Calculated properties

crystal & space group & case & functional & remark & result \\
\hline
Ru$_2$ScP$_2$ & I4/mmm, #139 & - & PET-OMat-S (machine-learned potential) & without LO-TO splitting & ω$_{max}$(Γ) 506 cm⁻¹ \\
Al$_3$GaSbPAs$_2$ & Amm2, #38 & - & r2SCAN & - & electron effective mass 0.27 mₑ \\
CaSrBa$_2$Te$_4$ & P2/m, #10 & - & r2SCAN & - & ΔE$_f$ -2.03 eV/atom \\
InAlB$_2$Sb$_3$As & Cm, #8 & - & rev-vdW-DF2 & - & near-Fermi-level density of states (DOS, window half-width ≈ 0.4 eV) 0.165 states/eV per atom; mixing energy relative to In$_2$B$_2$Sb$_3$As and Al$_2$B$_2$Sb$_3$As in the P3m1 structure 4.060 meV per atom \\
B2 AlRu & Pm$\bar{3}$m, #221 & Pt$_{\mathrm{Al}}$, 1-in-16 replacement & r2SCAN & - & substitution energy 2.03 eV \\
InZn$_2$Au$_2$ & P4/mbm, #127 & - & r2SCAN+SOC & - & ΔE$_f$ -0.16 eV/atom \\
NiCoB$_2$ & Pmc2$_1$, #26 & - & r2SCAN+rVV10 & - & average volume per atom 7.7 Å³/atom \\
PdZrHfMg & P4mm, #99 & (110) face, 9.2 Å thick & MGGAC & - & near-Fermi-level density of states (DOS, window half-width ≈ 0.2 eV) 0.722 states/eV per atom \\
ZrScN$_2$ & P4/mmm, #123 & (110) face, 11.3 Å thick & HSE06 & - & computed band gap 0.00 eV \\
V$_2$NbTa$_3$N$_3$ & P1, #1 & - & r2SCAN & - & ΔE$_f$ -1.02 eV/atom \\
GaYSe$_2$ & R$\bar{3}$m, #166 & (11$\bar{2}$0) face, 6.0 Å thick & BEEF-vdW & - & valence band maximum below the vacuum level 4.36 eV \\
TaWVC$_3$ & P3m1, #156 & Cr$_{\mathrm{V}}$, 1-in-4 replacement & r2SCAN & doubtful: the cells may be in different spin or electronic states, so their differences needn't come from the stated change & substitution energy 1.13 eV \\
Cs2CdNiF6 & Fm-3m & neutral Cs vacancy, 30-atom cell & r2SCAN & not the ground state & M$_{tot}$ per cell 7 μB; largest local magnetic moment (spin contribution) 1.988 μB \\
PdPtFe$_2$ & P4/mmm, #123 & (110) face, 7.6 Å thick & r2SCAN & - & magnetization M 1.78 μB per atom \\
NbTiAlO$_6$ & Cc, #9 & - & PBEsol+DMFT & - & largest local d moment surviving at long times in the paramagnet 0.000 μB; largest instantaneous d-shell moment m$_{inst}$ 1.359 μB \\
Ag$_2$Au$_8$Cr & P$\bar{1}$, #2 & (001) face, 7.6 Å thick & SevenNet-0 (machine-learned potential) & not the ground state & surface energy γ 0.90 J m⁻² \\
GdPd2O4 & I41/a & neutral O vacancy, 28-atom cell, from the pure elements & MACE-MPA-0 (machine-learned potential) & - & ΔE$_f$ 2.62 eV \\
ZnCoIr$_2$ & I$\bar{4}$m2, #119 & (100) face, 9.2 Å thick & HSE12s & - & near-Fermi-level density of states (DOS, window half-width ≈ 0.2 eV) 0.413 states/eV per atom; spin polarization ratio near the Fermi energy 10.53 %; largest local magnetic moment (spin contribution) 2.667 μB \\
Si$_7$C$_4$Ge$_3$ & P1, #1 & - & BEEF-vdW & - & near-Fermi-level density of states (DOS, window half-width ≈ 0.4 eV) 0.142 states/eV per atom \\
FeV$_{11}$ & Immm, #71 & (001) face, 18.6 Å thick & BEEF-vdW & - & computed band gap 0.00 eV \\
Al$_2$ZnNi$_3$ & P4/mmm, #123 & (110) face, 6.1 Å thick & LDA & - & WF 4.89 eV \\
ZrW2O8 & Pmn21 & Ta substituting for Zr, 1 in 4 & r2SCAN+rVV10 & doubtful: the moment doesn't fit the electron count, so bands are partly filled on this k-mesh & M$_{tot}$ per cell 0.750 μB; largest local magnetic moment (spin contribution) 0.185 μB \\
RhCu5 & R32 & neutral Cu vacancy (next to 9 Cu and 3 Rh), 24-atom cell & HSE12s & - & near-Fermi-level density of states (DOS, window half-width ≈ 0.4 eV) 0.289 states/eV per atom \\
Bi$_2$O$_2$Te & I4/mmm, #139 & Si$_{\mathrm{Te}}$, 1-in-5 replacement & PET-MAD-S 1.6 (machine-learned potential) & - & substitution energy 2.84 eV \\
Bi$_3$Zr$_4$Y$_4$Sb & Amm2, #38 & - & r2SCAN & - & crystallographic density D$_x$ 7.738 g/cc; mean nearest-neighbour distance 3.099 Å; unit cell dimension a 6.108 Å; lattice parameter b 6.109 Å; unit-cell parameter c 16.90 Å; average distance from Sb to its 9 nearest neighbors 3.122 Å \\
Bi$_2$Sr$_4$O & P2$_1$/m, #11 & neutral Bi$_{\mathrm{i}}$, simulation box of 28 atoms & PBEsol & doubtful & M$_{tot}$ per cell 0.335 μB; largest local magnetic moment (spin contribution) 0.064 μB \\
NaAlPb2O6 & R3 & - & TASK & doubtful & orientationally averaged effective hole mass (harmonic average) 3.551 mₑ \\
ScLa$_3$Mg$_4$ & P4/mmm, #123 & - & PBEsol & - & elastic stiffness coefficient c$_{33}$ 50.31 GPa; elastic stiffness coefficient c$_{44}$ 40.70 GPa; Hill-averaged Poisson ratio 0.274 \\
TiZrGe & I4/mmm, #139 & - & PET-OMat-S (machine-learned potential) & - & Hill shear modulus 59.43 GPa; VRH-averaged elastic modulus E 153.3 GPa; elastic stiffness coefficient c$_{11}$ 157.1 GPa; elastic stiffness coefficient c$_{12}$ 122.5 GPa; elastic stiffness coefficient c$_{13}$ 70.58 GPa; elastic stiffness coefficient c$_{33}$ 255.9 GPa \\
Au$_3$Li$_2$KP$_2$ & R$\bar{3}$m, #166 & - & PBEsol & - & ΔE$_f$ -0.40 eV/atom \\
triclinic CuWO4 & P-1 & Sc substituting for W, 1 in 4 & PBEsol & not the ground state; doubtful & substitution energy 1.04 eV \\
half-Heusler PtTiGe & - & Lu$_{\mathrm{Pt}}$, dopant: Lu, 12.5% & r2SCAN & doubtful: the cells may differ in a second way, such as a distortion that only some of them made, so their differences needn't come from the stated change & average distance from the dopant site to its 8 nearest neighbors 2.916 Å; relative change in volume per atom 0.523 % \\